Crystal	Symmetry	Functional	Result
monoclinic Cs5Rb2Au5	No. 12	r2SCAN	per-atom electron population of the occupied Cs(5p) states 6.0; centroid of the occupied Cs 5p PDOS (EF = 0) -10.65 eV; per-atom electron population of the occupied Rb(4p) states 6.0; centroid of the occupied Rb 4p PDOS (EF = 0) -13.19 eV; per-atom electron population of the occupied Au(5d) states 9.9; centroid of the occupied Au 5d PDOS (EF = 0) -4.15 eV
orthorhombic Ca3BiTe	No. 64	r2SCAN+rVV10	per-atom electron population of the occupied Te(5p) states 5.4; band center ε_5p − E_VBM of occupied Te states -3.86 eV